With OFR2, we obtain for chalcopyrite cadmium tin arsenide a compressional wave velocity v$_{p}$ of 4.01 km/s, a shear sound velocity of 2.09 km/s and a Debye temperature of 227 K. Measurements on CdSnAs2 (I-42d) find a transverse speed of sound of 2.06 km/s and a Debye temperature of 234 K (chalcopyrite, calorimetric, 0 K value, low-temperature specific heat).

Calculations on CeNaP$_{2}$Se$_{6}$ (P2$_{1}$/c) with RPBE yield a magnetic moment per atom of 0.1 Bohr magnetons per atom.